Computed values

[PBEsol (partly with r2SCAN force constants) + Boltzmann transport (3- and 4-phonon and isotope scattering)] cubic AlP, at 300 K within the relaxation time approximation: mean free path below which phonons carry 10% of the heat = 32 nm, mean free path below which phonons carry 50% of the heat = 290 nm, mean free path below which phonons carry 90% of the heat = 2500 nm